Computed values

| Compound | Symmetry | Functional | Result |
|---|---|---|---|
| C2H6O6S2Zn | #9 | r²SCAN+rVV10 | electrons per atom (filled shells, Zn 3d) 10; band centre from the valence band top (filled shells, Zn 3d) -4.64 eV; electrons per atom (filled shells, H 1s) 0.5; band centre from the valence band top (filled shells, H 1s) -6.08 eV; electrons per atom (filled shells, C 2p) 2.8; band centre from the valence band top (filled shells, C 2p) -5.98 eV |
| CaRuP | P4/nmm | r²SCAN | electrons per atom (filled shells, Ru 4d) 7.6; band centre from the Fermi level (filled shells, Ru 4d) -2.95 eV; electrons per atom (filled shells, P 3p) 3.9; band centre from the Fermi level (filled shells, P 3p) -4.60 eV |
| Al6IrSr | #123 | r²SCAN | electrons per atom (filled shells, Ir 5d) 8.3; band centre from the Fermi level (filled shells, Ir 5d) -3.08 eV; electrons per atom (filled shells, Al 3p) 2.2; band centre from the Fermi level (filled shells, Al 3p) -3.07 eV |
| Y3Ru2Ga3 | Cmcm | r²SCAN | electrons per atom (filled shells, Ga 4p) 2.3; band centre from the Fermi level (filled shells, Ga 4p) -2.39 eV |
| N2OTi2 | #1 | r²SCAN | electrons per atom (filled shells, Ti 3d) 2.1; band centre from the valence band top (filled shells, Ti 3d) -3.30 eV; electrons per atom (filled shells, O 2p) 4.9; band centre from the valence band top (filled shells, O 2p) -4.09 eV; electrons per atom (filled shells, N 2p) 4.1; band centre from the valence band top (filled shells, N 2p) -2.56 eV |
| Ni6Si2P | P-62m | r²SCAN | electrons per atom (filled shells, Ni 3d) 8.9; band centre from the Fermi level (filled shells, Ni 3d) -2.80 eV; electrons per atom (filled shells, Si 3p) 3.1; band centre from the Fermi level (filled shells, Si 3p) -5.08 eV; electrons per atom (filled shells, P 3p) 3.8; band centre from the Fermi level (filled shells, P 3p) -6.56 eV |
| EuNi2Cu3 | P6/mmm | r²SCAN | electrons per atom (filled shells, Cu 3d) 9.7; band centre from the Fermi level (filled shells, Cu 3d) -3.09 eV |
| CuYZr | #63 | r²SCAN | electrons per atom (filled shells, Y 4d) 2.2; band centre from the Fermi level (filled shells, Y 4d) -1.80 eV; electrons per atom (filled shells, Zr 4d) 3.1; band centre from the Fermi level (filled shells, Zr 4d) -1.18 eV; electrons per atom (filled shells, Cu 3d) 9.7; band centre from the Fermi level (filled shells, Cu 3d) -3.30 eV |
| AgCa2Ga6Sn | #115 | r²SCAN | electrons per atom (filled shells, Ag 4d) 9.8; band centre from the Fermi level (filled shells, Ag 4d) -5.43 eV; electrons per atom (filled shells, Ga 4s) 1.1; band centre from the Fermi level (filled shells, Ga 4s) -6.98 eV; electrons per atom (filled shells, Ga 4p) 2.4; band centre from the Fermi level (filled shells, Ga 4p) -3.60 eV |
| Ni6Ga2B | Fm-3m | r²SCAN | electrons per atom (filled shells, B 2p) 2.7; band centre from the Fermi level (filled shells, B 2p) -5.30 eV |
| AlInY2Zn | #11 | r²SCAN | electrons per atom (filled shells, In 5p) 2.5; band centre from the Fermi level (filled shells, In 5p) -2.36 eV; electrons per atom (filled shells, Al 3p) 2.4; band centre from the Fermi level (filled shells, Al 3p) -2.82 eV |
| C12H10N2O3 | #2 | r²SCAN+rVV10 | electrons per atom (filled shells, N 2p) 2.5; band centre from the valence band top (filled shells, N 2p) -6.63 eV |
| Ba4AgZn3 | Pmm2 | r²SCAN | electrons per atom (filled shells, Ba 5p) 6.0; band centre from the Fermi level (filled shells, Ba 5p) -14.36 eV; electrons per atom (filled shells, Ag 4d) 9.9; band centre from the Fermi level (filled shells, Ag 4d) -4.94 eV; electrons per atom (filled shells, Zn 3d) 10; band centre from the Fermi level (filled shells, Zn 3d) -7.22 eV |
| Ba6Br3PSb2 | #12 | r²SCAN+rVV10 | electrons per atom (filled shells, Ba 5p) 6.0; band centre from the valence band top (filled shells, Ba 5p) -13.21 eV; electrons per atom (filled shells, Sb 5s) 1.8; band centre from the valence band top (filled shells, Sb 5s) -7.27 eV; electrons per atom (filled shells, Sb 5p) 5.0; band centre from the valence band top (filled shells, Sb 5p) -0.43 eV |
| LaMgNiAl | Cmc21 | r²SCAN | electrons per atom (filled shells, Al 3p) 2.6; band centre from the Fermi level (filled shells, Al 3p) -2.24 eV |
| ordered BaSb0.5As0.5 | #8 | r²SCAN+rVV10 | electrons per atom (filled shells, Ba 5p) 6.0; band centre from the Fermi level (filled shells, Ba 5p) -14.12 eV; electrons per atom (filled shells, Sb 5s) 1.7; band centre from the Fermi level (filled shells, Sb 5s) -9.02 eV; electrons per atom (filled shells, Sb 5p) 4.4; band centre from the Fermi level (filled shells, Sb 5p) -2.30 eV |